Calculated properties

According to r2SCAN-D4//ωB97X-D3(BJ), the gas-phase dissociative ionization e⁻ + Mo(O)Me → MoMe⁺ + O + 2 e⁻ (remark: not checked against measurements) has a thermodynamic threshold energy at 0 K of 13.64 eV.
At the PBEsol + defect scattering theory level, off-center N on Pt's site in trigonal Pt₂Al₃ (#164) (remark: not checked against measurements) shows an orientationally averaged specific residual resistivity (dilute limit) of 33.2 μΩ cm per at.%.
According to PBEsol, a single W adatom on α-cristobalite SiO2(101) with 4.9 NH2 per nm² (unreacted with the surface) (remark: the same calculation in r2SCAN+rVV10 missed its lab check; may include a change of the surface itself; rests on an intact structure that is metastable against reacting with the surface; the surface is metastable, as it has a lower form) has an adsorption energy relative to the isolated gas-phase atom (positive = exothermic) of 1.27 eV.
At the r2SCAN level, wurtzite GaN with Li on 4.17% of the cation sites and P on 4.17% of the cation sites (stress-free, one quasi-random Ga44Li2P2N48 cell) (remark: not checked against measurements) shows an open-circuit longitudinal sound velocity along the c axis of 8.08 km s⁻¹.